DFT results

crystal; symmetry; case; functional; remark; result; expt.
AgGaSe2 (silver gallium selenide); #115; +2.4% [110] uniaxial strain; HSE06; -; calculated smallest direct gap 0.877 eV; unstrained AgGaSe2 (I-42d): band gap 1.8 eV
Ag2AlBSe4; #82; -; B3LYP; -; calculated smallest direct gap 2.740 eV; -
WO3 (tungsten trioxide); #14; +3.6% shear deformation between [001] and [010]; r2SCAN; doubtful: two programs disagree under PBEsol; calculated smallest direct gap 2.296 eV; unstrained WO3 (monoclinic, P21/c): band gap 2.8 eV
Y3Ga2InN6; #12; -; HSE06; -; "calculated smallest direct gap 1.454 eV; hole mass (harmonic mean over directions) 0.547 m_e"; -